Calculated properties

We ran GW (G0W0 from HSE06) on Cd3STe2 (Imm2) and found that its calculated smallest direct gap is 1.722 eV.
We ran B3PW91 on CsRbLiRhBr6 (P3m1) (-1.5% biaxial strain in the (11-20) plane) and found that its calculated smallest direct gap is 3.266 eV.